Calculated properties

clean C54-TiSi2(001), full inhibitor layer of butanal (bound by butanal → C4H7O* + H*), in-plane cell area 1.57 nm², areal density of 3.8 molecules/nm²
functional: r2SCAN+rVV10
remark: this method missed its lab check on layers' densities and losses; the slab has a lower form
average reaction energy per molecule: -1.68 eV
reaction energy of re-inserting the least stable molecule into the layer: -1.10 eV

a-Al2O3 with a surface OH coverage of 7.2 per nm², full inhibitor layer of butanoic acid (bound by nPrCOOH + OH* → C4H7O2* + H2O), in-plane cell area 1.11 nm², areal density of 4.5 molecules/nm²
functional: rev-vdW-DF2//r2SCAN+rVV10
remark: r2SCAN+rVV10 missed its lab check on layers' densities and losses; one patch of a glass that a learned potential made; the slab has a lower form
average reaction energy per molecule: -0.49 eV
reaction energy of re-inserting the least stable molecule into the layer: -0.47 eV

amorphous Ta2O5 with 4.7 OH per nm², full inhibitor layer of butylphosphonic acid (bound by BuPO3H2 + OH* → PC4H10O3* + H2O), 1.27 nm² cell, 4.7 molecules per nm²
functional: rev-vdW-DF2//r2SCAN+rVV10
remark: r2SCAN+rVV10 missed its lab check on layers' densities and losses; one patch of a glass that a learned potential made; sensitive to the site; the slab has a lower form
average reaction energy per molecule: -1.07 eV
reaction energy of re-inserting the least stable molecule into the layer: -0.81 eV

clean W(110) surface, full inhibitor layer of thiophene (bound by thiophene → C4H4S*), in-plane cell area 1.48 nm², areal density of 2.7 molecules/nm²
functional: optB88-vdW//r2SCAN+rVV10
remark: r2SCAN+rVV10 missed its lab check on layers' densities and losses
average reaction energy per molecule: -3.60 eV
reaction energy of re-inserting the least stable molecule into the layer: -2.87 eV

clean Mo(110) surface, full inhibitor layer of ethanethiol (bound by EtSH → C2H5S* + ½ H2), in-plane cell area 1.54 nm², areal density of 5.9 molecules/nm²
functional: RPBE//r2SCAN+rVV10
remark: r2SCAN+rVV10 missed its lab check on layers' densities and losses
average reaction energy per molecule: -1.38 eV
reaction energy of re-inserting the least stable molecule into the layer: -0.59 eV

clean Cu(111) surface, full inhibitor layer of butyl(dimethylamino)dimethylsilane (bound by SiMe2(nBu)(NMe2) → SiC8H20N* + ½ H2), in-plane cell area 1.48 nm², areal density of 1.3 molecules/nm²
functional: RPBE//r2SCAN+rVV10
remark: r2SCAN+rVV10 missed its lab check on layers' densities and losses
average reaction energy per molecule: 2.02 eV
reaction energy of re-inserting the least stable molecule into the layer: 2.15 eV

a-HfO2 with a surface OH coverage of 6.7 per nm², full inhibitor layer of trimethoxy(phenyl)silane (bound by SiPh(OMe)3 + H* → SiC8H11O2* + CH4O), in-plane cell area 1.19 nm², areal density of 2.5 molecules/nm²
functional: rev-vdW-DF2//r2SCAN+rVV10
remark: r2SCAN+rVV10 missed its lab check on layers' densities and losses; one patch of a glass that a learned potential made; sensitive to the site
average reaction energy per molecule: -0.73 eV
reaction energy of re-inserting the least stable molecule into the layer: -0.61 eV

amorphous Si3N4 with 4.3 NH2 and 4.3 NH per 100 Å² of surface, full inhibitor layer of hexanethiol (bound by HexSH → C6H13S* + H*, opening a bond of the surface), in-plane cell area 1.16 nm², areal density of 2.6 molecules/nm²
functional: HSE06-D3(BJ)//r2SCAN+rVV10
remark: r2SCAN+rVV10 missed its lab check on layers' densities and losses; one patch of a glass that a learned potential made; sensitive to the site; the slab has a lower form; this layer may not form
average reaction energy per molecule: -1.25 eV
reaction energy of re-inserting the least stable molecule into the layer: -0.80 eV

clean Ru(0001) surface, full inhibitor layer of 1-octanethiol (bound by OctSH → C8H17S* + ½ H2), in-plane cell area 1.57 nm², areal density of 5.7 molecules/nm²
functional: rev-vdW-DF2//r2SCAN+rVV10
remark: r2SCAN+rVV10 missed its lab check on layers' densities and losses
average reaction energy per molecule: -2.54 eV
reaction energy of re-inserting the least stable molecule into the layer: -2.68 eV

a-SiO2 with a surface OH coverage of 4.1 per nm², full inhibitor layer of acetic acid (bound by AcOH + OH* → C2H3O2* + H2O), in-plane cell area 1.45 nm², areal density of 3.4 molecules/nm²
functional: HSE06-D3(BJ)//r2SCAN+rVV10
remark: r2SCAN+rVV10 missed its lab check on layers' densities and losses; one patch of a glass that a learned potential made; the slab has a lower form
average reaction energy per molecule: 0.08 eV
reaction energy of re-inserting the least stable molecule into the layer: 0.12 eV

a-MoO3 surface (4.1 OH nm⁻²) representing the native oxide of molybdenum, full inhibitor layer of aniline (bound by aniline + OH* → C6H6N* + H2O), in-plane cell area 1.46 nm², areal density of 2.7 molecules/nm²
functional: HSE06-D3(BJ)//r2SCAN+rVV10
remark: r2SCAN+rVV10 missed its lab check on layers' densities and losses; one patch of a glass that a learned potential made; this layer may not form
average reaction energy per molecule: -0.07 eV
reaction energy of re-inserting the least stable molecule into the layer: -0.12 eV

clean Pt(111) surface, full inhibitor layer of (dimethylamino)trimethylsilane (bound by SiMe3(NMe2) → SiC5H14N* + ½ H2), in-plane cell area 1.67 nm², areal density of 1.8 molecules/nm²
functional: rev-vdW-DF2//r2SCAN+rVV10
remark: r2SCAN+rVV10 missed its lab check on layers' densities and losses
average reaction energy per molecule: -1.02 eV
reaction energy of re-inserting the least stable molecule into the layer: -0.88 eV

hydroxylated m-ZrO2(-111) with 4.5 bridging OH/nm², full inhibitor layer of aniline (bound by aniline + OH* → C6H6N* + H2O), in-plane cell area 1.33 nm², areal density of 2.3 molecules/nm²
functional: rev-vdW-DF2//r2SCAN+rVV10
remark: r2SCAN+rVV10 missed its lab check on layers' densities and losses
average reaction energy per molecule: 0.07 eV
reaction energy of re-inserting the least stable molecule into the layer: 0.05 eV

wurtzite-structure (B4) CoO(0001) with 5.7 bridging OH per nm², standing in for the native oxide of cobalt, full inhibitor layer of acetic acid (bound by AcOH + OH* → C2H3O2* + H2O), in-plane cell area 1.40 nm², areal density of 5.7 molecules/nm²
functional: r2SCAN+rVV10
remark: this method missed its lab check on layers' densities and losses
average reaction energy per molecule: -0.97 eV
reaction energy of re-inserting the least stable molecule into the layer: -0.92 eV

clean TiN(100), full inhibitor layer of acetic acid (bound by AcOH → C2H3O2* + ½ H2), in-plane cell area 1.78 nm², areal density of 5.6 molecules/nm²
functional: RPBE//r2SCAN+rVV10
remark: r2SCAN+rVV10 missed its lab check on layers' densities and losses
average reaction energy per molecule: -1.32 eV
reaction energy of re-inserting the least stable molecule into the layer: -1.20 eV

2×1 reconstruction of the Si0.5Ge0.5 (100) surface terminated with one hydrogen per dimerized atom, full inhibitor layer of aniline (bound by aniline → C6H6N* + H*, opening a bond of the surface), in-plane cell area 1.22 nm², areal density of 3.3 molecules/nm²
functional: r2SCAN+rVV10
remark: this method missed its lab check on layers' densities and losses; this layer may not form
average reaction energy per molecule: -0.52 eV
reaction energy of re-inserting the least stable molecule into the layer: -0.41 eV

disordered RuO2 layer on Ru(0001), with 3.8 OH per nm² (a model of ruthenium's native oxide), full inhibitor layer of aniline (bound by aniline + OH* → C6H6N* + H2O), in-plane cell area 1.57 nm², areal density of 3.8 molecules/nm²
functional: rev-vdW-DF2//r2SCAN+rVV10
remark: r2SCAN+rVV10 missed its lab check on layers' densities and losses; its electronic state is in doubt; one patch of a glass that a learned potential made; sensitive to the site
average reaction energy per molecule: -0.61 eV